Computed values

WCr2O8 (P-3m1), on the lattice of WMo2O8; DFT-HSE06; electronic DOS in a window of about ±0.4 eV centered on the Fermi energy 0.254 states/eV per atom
tetragonal BaMgGa<sub>2</sub>Al (No. 119); MS2; electronic DOS in a window of about ±0.2 eV centered on the Fermi energy 0.355 states/eV per atom